DFT results

Compound & Case & Functional & Remark & Result \\
\hline
solid Fe(C7H6N)(C5H5) (C7H6N has SMILES N#CC[c-]1cccc1) & molecular crystal, space group P21/c, 4 formula units per primitive cell & r²SCAN+rVV10//rev-vdW-DF2 & the same calculation in rev-vdW-DF2 missed its lab check on differences between like compounds; melting and decomposition are ignored & log₁₀(P$_{sat}$/Pa) at 25 °C -2.3; log₁₀(P$_{sat}$/Pa) at 50 °C -0.9; log₁₀(P$_{sat}$/Pa) at 100 °C 1.3; log₁₀(P$_{sat}$/Pa) at 150 °C 3.0; sublimation point at 1 Torr 395 K \\
ZnBr$_{2}$ in solid form & extended framework, space group I41/acd, primitive cell containing 16 formula units & r²SCAN-D4//rev-vdW-DF2 & the same calculation in rev-vdW-DF2 missed its lab check on differences between like compounds; melting and decomposition are ignored & log₁₀(P$_{sat}$/Pa) at 25 °C -10.2; log₁₀(P$_{sat}$/Pa) at 250 °C 0.0; log₁₀(P$_{sat}$/Pa) at 300 °C 1.1; log₁₀(P$_{sat}$/Pa) at 350 °C 2.1; sublimation point at 1 Torr 623 K \\
solid Ru(C17H29)(CO)2H (C17H29 has SMILES CC(C)c1c[c-](C(C)C)c(C(C)C)c1C(C)C) & molecular crystal, space group C2/c, 4 formula units per primitive cell, an ordered model of a disordered crystal & PBE0-D4//rev-vdW-DF2 & the same calculation in rev-vdW-DF2 missed its lab check on differences between like compounds; melting and decomposition are ignored; this method overstates metal-organics' vapor pressures, on average over tenfold & log₁₀(P$_{sat}$/Pa) at 25 °C 1.0; log₁₀(P$_{sat}$/Pa) at 75 °C 3.4; log₁₀(P$_{sat}$/Pa) at 125 °C 5.1; log₁₀(P$_{sat}$/Pa) at 175 °C 6.5; sublimation point at 1 Torr 319 K \\
solid Cr(C5H7O3)3 (C5H7O3 has SMILES COC(=O)C=C(C)[O-]) & molecular crystal, space group P-1, 2 formula units per primitive cell, hypothetical packing copied from the Al analogue & PBE0-D4//rev-vdW-DF2 & the same calculation in rev-vdW-DF2 missed its lab check on differences between like compounds; melting and decomposition are ignored; this method overstates metal-organics' vapor pressures, on average over tenfold; a very soft mode may overstate the entropy and pressure & log₁₀(P$_{sat}$/Pa) at 25 °C -1.7; log₁₀(P$_{sat}$/Pa) at 75 °C 1.5; log₁₀(P$_{sat}$/Pa) at 125 °C 3.9; log₁₀(P$_{sat}$/Pa) at 175 °C 5.7; sublimation point at 1 Torr 360 K \\
solid Gd(thd)3(bipy) & molecular crystal, space group P$\bar{1}$, Z = 2 in the primitive cell, hypothetical structure based on the Dy analogue & rev-vdW-DF2 & this method missed its lab check on differences between like compounds; melting and decomposition are ignored; this method overstates metal-organics' vapor pressures, on average over tenfold; this functional's sublimation energies depend on the pseudopotentials & log₁₀(P$_{sat}$/Pa) at 25 °C -12.7; log₁₀(P$_{sat}$/Pa) at 200 °C 0.4; log₁₀(P$_{sat}$/Pa) at 250 °C 2.6; log₁₀(P$_{sat}$/Pa) at 300 °C 4.3; sublimation point at 1 Torr 512 K \\
solid Nb2(OiPr)8(OMe)2 & molecular solid of P$\bar{1}$ symmetry, primitive cell containing 1 formula unit, packing assumed from the corresponding tantalum compound & rev-vdW-DF2 & this method missed its lab check on differences between like compounds; melting and decomposition are ignored; this method overstates metal-organics' vapor pressures, on average over tenfold; a very soft mode may overstate the entropy and pressure; this functional's sublimation energies depend on the pseudopotentials & log₁₀(P$_{sat}$/Pa) at 25 °C -4.0; log₁₀(P$_{sat}$/Pa) at 75 °C -0.5; log₁₀(P$_{sat}$/Pa) at 125 °C 2.1; log₁₀(P$_{sat}$/Pa) at 175 °C 4.1; sublimation point at 1 Torr 399 K \\
solid Mn2(C8H6)(CO)6 (C8H6 has SMILES C1=CC2=CC=CC2=C1) & crystal of discrete molecules packed in P$\bar{1}$, 1 f.u. in the primitive cell & r²SCAN-D4//rev-vdW-DF2 & the same calculation in rev-vdW-DF2 missed its lab check on differences between like compounds; melting and decomposition are ignored; this method overstates metal-organics' vapor pressures, on average over tenfold & log₁₀(P$_{sat}$/Pa) at 25 °C -2.0; log₁₀(P$_{sat}$/Pa) at 75 °C 0.8; log₁₀(P$_{sat}$/Pa) at 125 °C 2.9; log₁₀(P$_{sat}$/Pa) at 175 °C 4.5; sublimation point at 1 Torr 378 K \\